At the r2SCAN meta-GGA level, the Ni-Cu-Au compound NiCu$_{6}$Au$_{5}$ (space group Cmmm, no. 65) shows a plasma frequency of 6.59 eV, an rms band velocity at the Fermi level of 9.38 ×10⁵ m/s, a bulk resistivity × electron mean free path of 11.1 ×10⁻¹⁶ Ω m², a lowest plasma frequency ω$_{p}$ of 6.28 eV, a highest plasma frequency ω$_{p}$ in any direction of 7.07 eV and a ρλ along the most favorable axis of 10.0 ×10⁻¹⁶ Ω m².
At the r2SCAN meta-GGA level, tungsten chromium boride (W$_{3}$CrB$_{2}$) (space group Fmm2, no. 42) shows a plasma frequency of 3.99 eV, an rms band velocity at the Fermi level of 3.29 ×10⁵ m/s, a bulk resistivity × electron mean free path of 11.6 ×10⁻¹⁶ Ω m², a lowest plasma frequency ω$_{p}$ of 3.62 eV, a highest plasma frequency ω$_{p}$ in any direction of 4.49 eV and a ρλ along the most favorable axis of 8.64 ×10⁻¹⁶ Ω m².
At the r2SCAN meta-GGA level, the Sc-Pd-Sn compound ScPdSn$_{2}$ (space group P4/mmm, no. 123) shows a plasma frequency of 5.65 eV, an rms band velocity at the Fermi level of 7.30 ×10⁵ m/s, a bulk resistivity × electron mean free path of 11.8 ×10⁻¹⁶ Ω m², a lowest plasma frequency ω$_{p}$ of 5.53 eV, a highest plasma frequency ω$_{p}$ in any direction of 5.88 eV and a ρλ along the most favorable axis of 10.5 ×10⁻¹⁶ Ω m².
At the r2SCAN meta-GGA level, BaMg4Au2 (space group P42/mnm) shows a plasma frequency of 4.11 eV, an rms band velocity at the Fermi level of 5.90 ×10⁵ m/s, a bulk resistivity × electron mean free path of 19.2 ×10⁻¹⁶ Ω m², a lowest plasma frequency ω$_{p}$ of 3.51 eV, a highest plasma frequency ω$_{p}$ in any direction of 5.09 eV and a ρλ along the most favorable axis of 14.5 ×10⁻¹⁶ Ω m².